r2SCAN+U predicts that CuVF8 in P-1, #2 has a heat of formation of -2.33 eV/atom.
r2SCAN+rVV10 gives BaPd2Ga in P63/mmc, #194 a heat of formation of -0.69 eV/atom.
r2SCAN predicts that ZrTi2Zn2 in I4/mmm, #139 has a heat of formation of -0.23 eV/atom.
r2SCAN+rVV10 gives K4NiP2 in R-3m, #166 a heat of formation of -0.39 eV/atom.